W on Al sites at the coincidence-matched interface of N-terminated wurtzite AlN(0001̄) with NiAl(110) (one solute per 0.93 nm² of interface, lattice-matched at 8:11 surface cells with a 12.4° twist, mismatch strain of 3.7% and -2.7% taken up by AlN) was studied in r2SCAN (remark: not checked against measurements; an idealized interface, with no sites tried inside the AlN), where its segregation energy from a substitutional site in bulk NiAl (negative if bound) (most stable site) equals -0.51 eV.
Within PBEsol, Cu substituting for Ni at the coincidence interface of NiAl(110) with Si-terminated 3C-SiC(111) (one solute atom per 1.16 nm², matched at 10:14 surface cells, rotated by 10.9°, SiC strained by 1.4% and -0.6%) (remark: not checked against measurements; an idealized interface, with no sites tried inside the SiC) is found to have a segregation energy from a substitutional site in bulk NiAl (negative if bound) (most stable site) of -0.22 eV.
Within r2SCAN, W_Ni at the NiAl(110)/α-quartz SiO₂(0001) coincidence interface with O-terminated SiO₂ (substitutional at the Ni site under greatest compression, 1.74 nm² per solute, 15:8 supercell matching, rotation 30°, in-plane strain in SiO₂ of 2.9% and 0.8%) (remark: not checked against measurements; an idealized interface, with no sites tried inside the SiO2; the partner has distorted) is found to have a segregation energy from a substitutional site in bulk NiAl (negative if bound) of -0.47 eV.
Within r2SCAN, Mn at an Al site of the [11̄0] Σ9 (221) symmetric tilt grain boundary in NiAl with the CsCl structure (Al-site substitution at the site of greatest compression, GB area per solute 0.74 nm²) (remark: not checked against measurements) is found to have a segregation energy from a substitutional site in bulk NiAl (negative if bound) of 0.02 eV.